First-principles data

DFT (PBE) run on PbSiF6 (P312) finished: density = 4.67 g/cm^3, energy relative to competing phases = -18 meV atom⁻¹, cohesive energy = 4.68 eV per atom
r2SCAN+U+rVV10 run on Mn5Cl8 (P-3m1) finished: computed VBM–CBM gap = 2.12 eV
DFT (r2SCAN) run on Li3AlSiO5 (No. 33) finished: density = 2.63 g/cm^3, energy relative to competing phases = -9 meV atom⁻¹, cohesive energy = 5.56 eV per atom
DFT (PBE) run on ordered Na0.75Li0.25Br (No. 36) finished: net magnetization = 0.00 μB/atom
r2SCAN+rVV10 run on Li2TcBr6 (No. 148) finished: formation enthalpy = -1.12 eV per atom
r2SCAN+U run on Ba2CrRuO6 (No. 187) finished: density = 6.46 g/cm^3, energy relative to competing phases = 16 meV atom⁻¹
DFT (PBE) run on K2PtP2 (No. 63) finished: density = 4.36 g/cm^3, cohesive energy = 3.19 eV per atom, total density of states (TDOS) at EF = 0.68 per eV per atom
r2SCAN+rVV10 run on CaZnSn (No. 186) finished: density = 5.34 g/cm^3, cohesive energy = 3.06 eV per atom, total density of states (TDOS) at EF = 0.087 per eV per atom
r2SCAN+U run on K11LiMn4O16 (No. 121) (remark: the magnetic order is undecided) finished: net magnetization = 0.00 μB/atom
DFT (PBE) run on Hf3N4 (hafnium(IV) nitride) (No. 65) finished: formation enthalpy = -1.40 eV per atom
PET-MAD corrected by r2SCAN, by classical dynamics at 300 K run on TiVC2 (No. 166), temperature: 3200 finished: linear CTE at 300 K (MD, DFT-corrected potential) = 8.9 10⁻⁶/K
r2SCAN+rVV10 run on CoMn2O4 (cobalt manganite) (No. 8) finished: mean atomic volume = 10.4 Å3/atom
DFT (r2SCAN) run on RbKFe2O4 (No. 82) finished: mean atomic volume = 16.2 Å3/atom
DFT (r2SCAN) run on CuNiGa4S8 (No. 5) finished: net magnetization = 0.00 μB/atom
DFT (r2SCAN) run on Rb2NaVO4 (No. 113) finished: computed VBM–CBM gap = 4.29 eV
DFT (r2SCAN) run on KHgCd (No. 44) finished: mean atomic volume = 31.1 Å3/atom
DFT (PBE) run on CaTiH3 (No. 221) finished: formation enthalpy = -0.37 eV per atom
r2SCAN+U run on CoF3 (C2/m) finished: energy relative to competing phases = 7 meV atom⁻¹
rev-vdW-DF2 run on TlOH (thallium(I) hydroxide) (No. 156) finished: density = 6.62 g/cm^3 [lab value: TlOH (phase not stated): density 7.44 g/cm³ (298 K)]
r2SCAN+rVV10 run on BaCaSb (No. 189) finished: largest atom-resolved magnetic moment = 0.20 Bohr magnetons, magnetisation μ0M = 0.11 T, absolute DOS spin polarization at EF = 99 %, energy by which FM order is favored over the best competing order = 15 meV per magnetic atom
DFT (PBE) run on HfGe (No. 225) finished: mean atomic volume = 20.1 Å3/atom
DFT (PBEsol) run on monoclinic lanthanum niobate finished: net magnetization = 0.00 μB/atom
DFT (r2SCAN) run on Sc5Ta4N7 (No. 166), non-spin-polarized finished: density = 9.03 g/cm^3, cohesive energy = 7.06 eV per atom, total density of states (TDOS) at EF = 0.191 per eV per atom
r2SCAN+rVV10 run on BiRhO3 (Pnma) finished: bulk modulus B0 = 200 GPa
hybrid DFT (HSE06) run on K3YF6 (P21/c) finished: computed VBM–CBM gap = 8.74 eV
DFT (r2SCAN) run on LiBe(SO4)F (Cc) finished: mean atomic volume = 11.3 Å3/atom
DFT (r2SCAN) run on LiMgNbVO4 (No. 62) finished: formation enthalpy = -2.56 eV per atom
hybrid DFT (HSE06) run on K2ICl2 (No. 87) finished: computed VBM–CBM gap = 1.24 eV
r2SCAN+U run on Al3VO6 (P-1) finished: bulk modulus B0 = 247 GPa
hybrid DFT (HSE06) run on zinc-blende LiI (F-43m) finished: computed VBM–CBM gap = 5.47 eV [lab value: LiI (rock salt, Fm-3m): band gap 6.1 eV (mostly low-temperature values)]
r2SCAN+rVV10 run on RbAuS (No. 11) finished: density = 5.61 g/cm^3, energy relative to competing phases = 25 meV atom⁻¹, cohesive energy = 3.40 eV per atom
r2SCAN+rVV10 run on AcB2Cl (No. 139) finished: formation enthalpy = -1.25 eV per atom